| formula | case | method | remark | result |
|---|---|---|---|---|
| 4H-carborundum | Ru_Si, 4H structure, defect charge +1, electron spin 1/2, hexagonal silicon lattice position, roughly C1 symmetry | HSE06 | sensitive to the k-mesh | net unpaired spin on all carbon atoms combined 0.14 electrons; net unpaired spin on all ruthenium atoms combined 0.73 electrons; net unpaired spin on all silicon atoms combined 0.13 electrons |
| the aqueous oxidation of the Si-Ge bond of SiF3-Ge(SiH3)3 (a cluster model of SiGe) by HO2⁻ | 3 further explicit waters, etchant at 1 mol/L, an alternative to the lowest path found, multistep oxidation | ωB97M-V/SMD//B3LYP-D4 | this method missed its lab check; ωB97M-V's barriers for Ge and SiGe are far above those from measured etch rates | Gibbs energy of activation at 25 °C taken as the largest increase from the reactants or any preceding minimum 39.7 kJ/mol |